Calculated properties

With MACE-MPA-0 (machine-learned potential), we obtain for Y2NiIn (P4/mmm) a volume per atom of 23.1 Å³ per atom. With rigid-ion Morse (force field), we obtain for ordered Sn₀.₅Ge₀.₅O₂ (I-4m2) (under biaxial strain of -2.4% in the (001) plane) a volume per atom of 11.5 Å³ per atom. With r2SCAN meta-GGA, we obtain for the Ti-Hf-Nb-In compound Ti₆HfNb₂In₃ (Cmmm) a volume per atom of 18.7 Å³ per atom. With vdW-DF-cx, we obtain for the Hf-Pd-Ag-Al compound HfPdAgAl (F-43m) a volume per atom of 16.7 Å³ per atom. Calculations on HfZrCN (I41md) with mBEEF yield a volume per atom of 12.1 Å³ per atom. Calculations on In₂AsPSe₈ (P1) with PET-MAD-S 1.6+D3(BJ) (machine-learned potential) yield a volume per atom of 28.1 Å³ per atom. Calculations on V₄GaGeC₂ (P-6m2) with AM05 yield a volume per atom of 11.6 Å³ per atom. Calculations on ordered AlTe₀.₅S₀.₅ (R3m) with DFT (PBEsol) yield a volume per atom of 20.8 Å³ per atom.